According to r2SCAN meta-GGA, GeSiO$_4$ in Pc, No. 7 has a calculated smallest valence-to-conduction band gap at the same k-point of 5.054 eV.
According to HISS+SOC, the (11-20) surface of YAuSi in P63mc (4.3 Å film) has a calculated smallest valence-to-conduction band gap at the same k-point of 0.919 eV.
According to HSE12s, a (010)-oriented Mg$_6$S$_5$Se surface in C2/m, No. 12 (16.6 Å thick film) has a calculated smallest valence-to-conduction band gap at the same k-point of 2.654 eV.
At the mBEEF level, a free-standing 2D crystal of PbGe$_2$Br$_6$ in C2/m, No. 12 (1 layer thick) shows a calculated smallest valence-to-conduction band gap at the same k-point of 3.201 eV.
According to sX-LDA, a sheet of Sn3TeSe8 in R-3m (2 layers) has a calculated smallest valence-to-conduction band gap at the same k-point of 1.159 eV.
At the DFT-LDA level, the (110) surface of YScN2 in I41/amd (16.6 Å film) shows a calculated smallest valence-to-conduction band gap at the same k-point of 0.606 eV.
According to sX-LDA, Ga$_2$SeS in Pmn2$_1$, No. 31 has a calculated smallest valence-to-conduction band gap at the same k-point of 1.797 eV.
According to HSE06+D3(BJ), a free-standing 2D crystal of SnZnSe$_2$ in P6$_3$mc, No. 186 (1 layer thick) has a calculated smallest valence-to-conduction band gap at the same k-point of 2.128 eV.
According to HSE06 hybrid DFT, a (11$\bar{2}$0)-oriented CsSnSb surface in P6$_3$mc, No. 186 (4.5 Å thick film) has a calculated smallest valence-to-conduction band gap at the same k-point of 1.398 eV.
According to HSE06 hybrid DFT, the (11-20) surface of GaAl3PSb3 in R3m (8.5 Å film) has a calculated smallest valence-to-conduction band gap at the same k-point of 1.808 eV.
According to DFT (PBEsol), a film with its surfaces parallel to the (10$\bar{1}$0) planes of GaF$_3$ (gallium trifluoride) (about 7 Å thick, with chlorine in place of the outermost fluorine) has a calculated smallest valence-to-conduction band gap at the same k-point of 4.066 eV.
According to HSE06 hybrid DFT, IrSb2 in P21/c has a calculated smallest valence-to-conduction band gap at the same k-point of 1.099 eV.
At the HSEsol level, a sheet of AlAsSiS in P3m1 (1 layer) shows a calculated smallest valence-to-conduction band gap at the same k-point of 3.173 eV and a m$_h$* (harmonic average over directions) of 0.176 m_0.
According to DFT-LDA, a (11$\bar{2}$0)-oriented Cd$_3$HgS$_2$Se$_2$ surface in R3m, No. 160 (6.3 Å thick film) has a calculated smallest valence-to-conduction band gap at the same k-point of 1.288 eV.
At the HSE06 hybrid DFT level, a free-standing 2D crystal of Pt$_2$SSe$_2$Te in P2$_1$, No. 4 (4 monolayers) shows a calculated smallest valence-to-conduction band gap at the same k-point of 1.089 eV and a m$_h$* (harmonic average over directions) of 0.810 m_0.
According to HSE06+D3, Hf$_4$ZrSe$_{10}$ in C2/m, No. 12 has a calculated smallest valence-to-conduction band gap at the same k-point of 1.560 eV.
At the GAM level, a (11$\bar{2}$0)-oriented RaPbTeO$_6$ surface in P312, No. 149 (5.5 Å thick film) shows a calculated smallest valence-to-conduction band gap at the same k-point of 1.660 eV.
According to DFT (PBEsol), a (11$\bar{2}$0)-oriented GaAl$_2$As$_3$ surface in P3m1, No. 156 (6.0 Å thick film) has a calculated smallest valence-to-conduction band gap at the same k-point of 0.442 eV.
At the HISS+SOC level, a sheet of HfTiSSe3 in Pm (1 layer) shows a calculated smallest valence-to-conduction band gap at the same k-point of 0.915 eV.
According to HSE06 hybrid DFT, a (010)-oriented double perovskite La$_2$ZnPtO$_6$ surface (11.4 Å thick film) has a calculated smallest valence-to-conduction band gap at the same k-point of 1.941 eV.
According to DFT (PBEsol), a (010)-oriented Ga$_3$AlBAs$_5$ surface in Cm, No. 8 (3.9 Å thick film) has a calculated smallest valence-to-conduction band gap at the same k-point of 1.683 eV.
According to HSE06 hybrid DFT, the (010) surface of Pb5Sn2S7 in P-1 (13.0 Å film) has a calculated smallest valence-to-conduction band gap at the same k-point of 1.393 eV.
According to TASK, Sr$_2$CaI$_6$ in C2/m, No. 12 has a calculated smallest valence-to-conduction band gap at the same k-point of 5.528 eV.
According to HSE06 hybrid DFT, a (11$\bar{2}$0)-oriented MgCdHg$_2$Te$_4$ surface in R3m, No. 160 (4.6 Å thick film) has a calculated smallest valence-to-conduction band gap at the same k-point of 2.454 eV.
At the r2SCAN+D3(BJ) level, the (010) surface of BeCdSe2 in Pmc21 (20.9 Å film) shows a calculated smallest valence-to-conduction band gap at the same k-point of 2.202 eV.
At the HSE06 hybrid DFT level, a (100)-oriented MgHg$_4$SeTe$_4$ surface in Imm2, No. 44 (9.1 Å thick film) shows a calculated smallest valence-to-conduction band gap at the same k-point of 1.485 eV.
At the HSE06 hybrid DFT level, a (110)-oriented BeGeAs$_2$ surface in I$\bar{4}$2d, No. 122 (15.3 Å thick film) shows a calculated smallest valence-to-conduction band gap at the same k-point of 1.529 eV.
According to HISS, a (010)-oriented Sn$_2$STe surface in Pmc2$_1$, No. 26 (4.6 Å thick film) (remark: doubtful: the cells may differ in a second way, such as a distortion that only some of them made, so their differences needn't come from the stated change) has a calculated smallest valence-to-conduction band gap at the same k-point of 2.058 eV.
At the PBEsol+D3(BJ) level, Sn3S4Se2 in C2/m shows a calculated smallest valence-to-conduction band gap at the same k-point of 0.989 eV.
At the HSE06 hybrid DFT level, a sheet of WTe2 in P-6m2 (2 layers) shows a calculated smallest valence-to-conduction band gap at the same k-point of 1.446 eV and a m$_h$* (harmonic average over directions) of 0.358 m_0.
According to DFT (PBEsol), a (100)-oriented GaAl$_2$P$_2$Sb surface in I$\bar{4}$m2, No. 119 (10.0 Å thick film) has a calculated smallest valence-to-conduction band gap at the same k-point of 0.838 eV.
According to HSE06+D3, a free-standing 2D crystal of Sn$_2$SSe$_3$ in Pmn2$_1$, No. 31 (2 monolayers) has a calculated smallest valence-to-conduction band gap at the same k-point of 1.601 eV.